DFT results

HSE06 predicts that monoclinic TiPdSe₂ [#12] has a computed Eg (monolayer) of 1.22 eV.
r²SCAN gives hexagonal VSe (101̄0) [#194] (Se-terminated, with 2 V beneath) an outward displacement of the outermost Se atoms relative to the slab centre of 0.03 Å.
r²SCAN+U gives monoclinic Co₂BiBP₂O₁₀ (011) [#11] (O-terminated, with O, O and P beneath, from the bulk band edges) a VBM depth below vacuum of 8.5 eV.
r²SCAN with HSE06 band edges predicts that the point defect Cl(O) in triclinic ordered Hf₀.₇₅Zr₀.₂₅O₂ [#2] (most favourable growth environment for this defect, position 2i, (x, y, z) = (0.43, 0.35, 0.83)) (remark: further charges may be stable) has a formation energy (charge +1, Fermi level at VBM) of -1.64 eV and a formation energy (charge 0, Fermi level at VBM) of 2.97 eV.